Calculations on a C atom (in C4H10Al; bonded to 2 H, C and Al; C-C 1.53 Å, C-Al 1.97 Å) of reacted AlEt3 (split into C4H10Al (on O) and C2H5 (on Ga)) on amorphous InGaZnO4 with 6.9 OH per nm² (coverage 0.86 per nm²) with HSE06 ΔSCF on r2SCAN+rVV10 geometries (remark: not checked against measurements; one small patch, and a learned potential made the glass; the surface is metastable, as it has a lower form; other products may be lower) yield a core-level C 1s binding-energy shift (relative to C bonded to 2 H, C and Al in gaseous AlEt3) of -0.98 eV.